Computed values

tetragonal ZnSrGeO4 (space group I-4) was studied in PBEsol, where its ρ equals 4.83 g/cc.

Within r²SCAN, orthorhombic BaLi4N2 (space group Pmmm) is found to have a mean atomic volume of 14.9 Å³ per atom.

tetragonal BaHgS4C4N4 (space group I-4) was studied in r²SCAN, where its mean atomic volume equals 20.4 Å³ per atom.

Within PBEsol, tetragonal ZnPtGe (space group P4_2/mmc) is found to have a mean atomic volume of 17.1 Å³ per atom.